DFT results

Q: What does optB88-vdW give for WNbSSe₃ (P3m1, #156)?
A: The volume is 21.1 Å³ per atom.

Q: What does DFT (PBEsol) give for Hg2ZnSeTe2 (Imm2) (-3.6% uniaxial strain along [100])?
A: The volume is 29.8 Å³ per atom.

Task: estimate the DFT (PBEsol) result for AgCa₂LiBr₆ (R3, #146).
Answer: volume 27.7 Å³ per atom

Q: What does HSE06+D3(BJ) give for Pt₃SnZrSe₁₀ (P3m1, #156) (at p = 6 GPa)?
A: The density of states within about 0.4 eV of the Fermi level is 0.092 states/eV per atom.

Q: What does DFT (PBEsol) give for InAsO₂ (R-3m, #166)?
A: The volume is 14.5 Å³ per atom.

Task: estimate the PET-OMAD-S (machine-learned potential) result for LiAlSe2 (I4/mcm) (remark: without LO-TO splitting).
Answer: highest zone-center phonon frequency 402 cm⁻¹

Task: estimate the DFT (LDA) result for CuAuLi₂Te₂ (P-6m2, #187) (remark: doubtful: it includes the strain energy of another functional's geometry).
Answer: formation energy -0.40 eV per atom

Q: What does DFT (PBEsol) give for Mg3MnO4 (Pm-3m)?
A: The calculated band gap is 1.11 eV.